Computed values

According to DFT (PBEsol), the point defect v_O^× (site 1 of 5) in erbium silver tungsten oxide ErAgW2O8 [C2/m] (cell size N_atoms = 24) has a largest atomic shift in the host crystal of 1.156 angstrom.

According to rMS-RPBEl, the (100) face of calcium tin selenide CaSn4Se6 [Cmm2] (thickness t = 8.7 Å) has an E_vac − E_F of 4.63 eV.

At the DFT (r2SCAN) level, the point defect O_i^× in Ti3CS [Cmcm] (30-atom supercell, referenced to the pure elements) shows an E_f of -3.29 eV.

At the r²SCAN+rVV10 level, Bi substituting for Si (site 2 of 5) in Sn2Si5 [C2/m] (1 in 30) shows a computed energy separation between the highest filled and lowest empty states of 0.000 eV.

At the DFT (r2SCAN) level, C substituting for O (6-fold site) in SrCu2O3 [Cmmm] (16.7% C) shows a cell length a of 4.017 angstrom, a lattice parameter b of 11.26 angstrom, a c-axis length of 3.650 angstrom, an average of the 2 shortest interatomic distances from the doping site of 1.809 angstrom and a change in cell volume per atom of 4.313 %.

At the hybrid DFT (HSE06) level, Sc4ZnC2Bi [P-6m2] (remark: doubtful: it includes the strain energy of another functional's geometry) shows an E_f of -0.63 eV per atom.

At the hybrid DFT (HSE06) level, the point defect v_Y^× (next to 3 Sc and 9 Y) in Y-Sc compound Y3Sc2 [R-3m] (35-atom supercell, Y-rich conditions) (remark: doubtful: it includes the strain energy of another functional's geometry) shows an E_f of 1.71 eV.

At the r²SCAN+D3(BJ) level, the point defect Y_Pt in 1T-platinum(IV) selenide (1 of 9 replaced) shows a cell length a of 3.711 angstrom, a c-axis length of 5.753 angstrom, an average of the 6 shortest interatomic distances from the doping site of 2.787 angstrom and a change in cell volume per atom of 8.259 %.

According to hybrid DFT (HSE06), the (11-20) face of francium yttrium oxide FrYO2 [P63/mmc] (thickness t = 7.1 Å) has an EA of 0.88 eV.

At the DFT (r2SCAN) level, the point defect v_As^× (7-fold site) in barium cadmium arsenide Ba2Cd2As3 [C2/m] (cell size N_atoms = 42) shows an average outward displacement of the defect's nearest neighbors of -0.062 angstrom and a largest atomic shift in the host crystal of 0.340 angstrom.

At the DFT (LDA) level, a (110) surface slab of Pd-Cu compound Pd8Cu (parent-cubic {100} orientation, with a thickness of about 12 Å) shows an E_vac − E_F of 5.52 eV.

At the hybrid DFT (HSE06) level, the magnesium copper oxide Mg7CuO8 [P4/mmm] (remark: doubtful: a missing or small moment may come from starting with too little spin, or none) shows an electronic DOS in a window of about ±0.4 eV centered on the Fermi energy of 0.082 states/eV per atom.

According to HISS, hafnium(IV) oxide [Pca21] has a computed E_g of 6.96 eV. Experiment gives HfO2 (phase not stated) a band gap of 5.8 eV (approximate value).

According to hybrid DFT (HSE06), a (110) surface slab of Ca-Y-Zn compound Ca2YZn3 (approximately 8 Å thick, with Ba on the outermost Ca sites) has an E_vac − E_F of 2.70 eV.

At the hybrid DFT (HSE06) level, the (110) face of V-Pd-Cu compound V3PdCu [I4mm] (thickness t = 8.5 Å) shows an E_vac − E_F of 4.58 eV.

At the r²SCAN+D4 level, the (11-20) face of La-Au-Ag-Ga compound LaAu4AgGa2 [R-3m] (thickness t = 11.1 Å) shows a surface energy γ of 1.06 J/m2.

According to hybrid DFT (HSE06), the (10-11) face of Sb3Te2 [R-3m] (thickness t = 10.9 Å) has a computed E_g of 0.00 eV.

At the hybrid DFT (HSE06) level, the (11-20) face of niobium molybdenum aluminum carbide Nb3MoAl2C2 [P3m1] (thickness t = 4.6 Å) shows an electronic DOS in a window of about ±0.2 eV centered on the Fermi energy of 0.284 states/eV per atom.

According to hybrid DFT (HSE06), Nb3Mo13 [Pm-3m] has an electronic DOS in a window of about ±0.4 eV centered on the Fermi energy of 0.381 states/eV per atom.

At the DFT (r2SCAN) level, the (001) face of AgTeF6 [Fm-3m] (thickness t = 8.6 Å) shows an average distance from each atom to its closest neighbor of 2.013 angstrom, a z_max − z_min of the slab's atomic positions of 8.231 angstrom and a minimum interatomic distance of 1.901 angstrom.

According to hybrid DFT (HSE06), K3OBr [P4/mbm] has a cell length a of 7.366 angstrom, a c-axis length of 5.241 angstrom, a mass per unit volume of 2.490 g cm⁻³, an average distance from each atom to its closest neighbor of 2.799 angstrom and a minimum interatomic distance of 2.616 angstrom.

According to SCAN+rVV10, the point defect Pb_Sb (site 4 of 6) in a sheet of Sb2SSeTe (1 of 18 replaced) (remark: doubtful: the cells may differ in a second way, such as a distortion that only some of them made, so their differences needn't come from the stated change) has an E_vac − E_F of 5.79 eV.

At the MS0 level, the Mg-Au-Zn compound Mg3Au2Zn [P4/mmm] shows an electronic DOS in a window of about ±0.4 eV centered on the Fermi energy of 0.278 states/eV per atom.

According to DFT (r2SCAN), the (110) face of dilanthanum triselenide [P21/m] (thickness t = 11.3 Å) has an EA of 4.11 eV.